First-principles data

[DFT-PBEsol] zinc-blende aluminum phosphide in F-43m, under uniaxial strain of -1.6% in the [110] direction: E_strain = 2.073 meV atom⁻¹, uniaxial normal stress (compression negative) = -2.030 GPa
[DFT-PBEsol] Bi4PO4I in C2/m, -0.75% biaxial strain in the (001) plane: E_strain = 1.098 meV atom⁻¹, mean in-plane stress σ∥ (positive = tensile) = -1.058 GPa
[DFT-PBE] MgCdSn2O6 in R3, biaxially strained by +2% in the (0001) plane: E_strain = 9.231 meV atom⁻¹, mean in-plane stress σ∥ (positive = tensile) = 5.976 GPa
[PET-OMat-S (machine-learned potential)] WMoSeS2Te, two-dimensional crystal, uniaxial Δa/a0 = +0.8%, with a the shortest lattice vector: E_strain = 0.619 meV atom⁻¹, uniaxial stress (tension positive) = 0.781 N/m
[PET-OMat-S (machine-learned potential)] Co3Ni2Si10 in R-3m, under uniaxial strain of -3% in the [1-100] direction: E_strain = 6.236 meV atom⁻¹, uniaxial normal stress (compression negative) = -5.148 GPa
[SevenNet-l3i5 (machine-learned potential)] Mn3FeNi12 in P4/mmm, biaxially strained by +3% in the (001) plane: E_strain = 10.68 meV atom⁻¹, mean in-plane stress σ∥ (positive = tensile) = 4.783 GPa
[PET-OMat-S (machine-learned potential)] NaAlSi in P4/nmm, +2.25% biaxial strain in the (001) plane, other dimensions held: E_strain = 6.608 meV atom⁻¹, mean in-plane stress σ∥ (positive = tensile) = 2.158 GPa
[DFT-PBE] MgZnSe2 in P4/mmm, applied [110]–[001] shear of +6.75%: E_strain = 11.02 meV atom⁻¹, shear component of the stress tensor = 2.552 GPa
[MACE-MPA-0 (machine-learned potential)] RuNbO4 in Cmmm, biaxially strained by +2.4% in the (100) plane: E_strain = 16.47 meV atom⁻¹, mean in-plane stress σ∥ (positive = tensile) = 9.337 GPa
[DFT-PBEsol] ZnS (zinc sulfide) in P3m1, under uniaxial strain of +1.6% in the [1-100] direction: E_strain = 1.370 meV atom⁻¹, uniaxial normal stress (compression negative) = 1.511 GPa
[PET-OMat-S (machine-learned potential)] HfZr3Nb2N6 in P3m1, biaxially strained by -0.5% in the (0001) plane: E_strain = 0.644 meV atom⁻¹, mean in-plane stress σ∥ (positive = tensile) = -1.798 GPa
[DFT-PBEsol] NbVO5 in Cm, biaxially strained by -3.6% in the (001) plane: E_strain = 34.18 meV atom⁻¹, mean in-plane stress σ∥ (positive = tensile) = -10.72 GPa
[DFT (LDA)] GaInAsBi in P3m1, +2% biaxial strain in (11-20), no Poisson relaxation: E_strain = 8.154 meV atom⁻¹, mean in-plane stress σ∥ (positive = tensile) = 2.297 GPa
[CHGNet 0.3.0 (machine-learned potential)] HfTiN2 in P-6m2, biaxially strained by -3% in the (10-10) plane: E_strain = 26.81 meV atom⁻¹, mean in-plane stress σ∥ (positive = tensile) = -13.38 GPa
[MACE-MPA-0 (machine-learned potential)] Pt3Pd4NiSi8 in Pm, +3% uniaxial strain along [100]: E_strain = 6.760 meV atom⁻¹, uniaxial normal stress (compression negative) = 4.802 GPa
[PBE+D3(BJ)] TeSe11 in C2, biaxially strained by -1.2% in the (001) plane: E_strain = 0.854 meV atom⁻¹, mean in-plane stress σ∥ (positive = tensile) = -0.412 GPa
[DFT-PBE] R8 silicon in R-3, biaxially strained by +2% in the (0001) plane: E_strain = 8.453 meV atom⁻¹, mean in-plane stress σ∥ (positive = tensile) = 3.638 GPa
[DFT-r2SCAN] In6As5N in P31m, biaxially strained by -1.2% in the (0001) plane: E_strain = 3.651 meV atom⁻¹, mean in-plane stress σ∥ (positive = tensile) = -1.781 GPa
[DFT-r2SCAN] CdZn3Se2Te2 in Pm, biaxially strained by -2.4% in the (001) plane: E_strain = 9.764 meV atom⁻¹, mean in-plane stress σ∥ (positive = tensile) = -2.310 GPa
[DFT-HSE06] MoTe2 (molybdenum ditelluride), two-dimensional crystal, -2.4% equibiaxial in-plane strain (remark: doubtful: it includes the strain energy of another functional's geometry): E_strain = 2.681 meV atom⁻¹
[PET-MAD-S 1.6 (machine-learned potential)] HfZrTi2O8 in Cm, +1.12% shear strain between [010] and [100]: E_strain = 0.050 meV atom⁻¹, shear component of the stress tensor = 0.348 GPa
[rigid-ion Morse (force field)] BaSr2Ti3O9 in P-3m1, biaxially strained by +2% in the (11-20) plane: E_strain = 10.30 meV atom⁻¹, mean in-plane stress σ∥ (positive = tensile) = 6.489 GPa
[DFT-PBE] Pb3Cd3S2Se4 in P4mm, biaxially strained by +0.8% in the (110) plane: E_strain = 1.011 meV atom⁻¹, mean in-plane stress σ∥ (positive = tensile) = 0.882 GPa
[DFT-PBE] In2AlAs3 in I-4m2, biaxially strained by -2.4% in the (110) plane: E_strain = 8.324 meV atom⁻¹, mean in-plane stress σ∥ (positive = tensile) = -2.074 GPa
[SevenNet-0+D3(BJ) (machine-learned potential)] cuprite cuprous oxide, biaxially strained by +1.2% in the (111) plane: E_strain = -0.855 meV atom⁻¹, mean in-plane stress σ∥ (positive = tensile) = -0.829 GPa
[DFT-PBE] NbAs (niobium arsenide) in I4_1md, biaxially strained by -1.2% in the (001) plane: E_strain = 4.994 meV atom⁻¹, mean in-plane stress σ∥ (positive = tensile) = -3.737 GPa
[GFN1-xTB (tight binding)] InN (indium nitride), biaxially strained by -0.75% in the (0001) plane: E_strain = 0.810 meV atom⁻¹, mean in-plane stress σ∥ (positive = tensile) = -1.002 GPa
[DFT-PBEsol] Mg2AgSn2 in I4_1/amd, biaxially strained by +2.25% in the (100) plane (remark: doubtful): E_strain = 5.780 meV atom⁻¹
[DFT-PBEsol] Ga6InAlN8 in P-42m, biaxially strained by -1% in the (001) plane: E_strain = 1.884 meV atom⁻¹, mean in-plane stress σ∥ (positive = tensile) = -2.460 GPa
[DFT-PBE] KLaTi2O6 in Amm2, +2.25% shear strain between [100] and [001]: E_strain = 1.651 meV atom⁻¹, shear component of the stress tensor = 1.948 GPa
[DFT-PBEsol] Sc3AlN4 in Cmmm, +0.8% biaxial strain in the (001) plane: E_strain = 1.817 meV atom⁻¹, mean in-plane stress σ∥ (positive = tensile) = 3.740 GPa
[CHGNet 0.3.0 (machine-learned potential)] Ta2CrV2N5 in P3m1, +1% uniaxial strain along [0001], other dimensions held: E_strain = 1.316 meV atom⁻¹, uniaxial normal stress (compression negative) = 4.105 GPa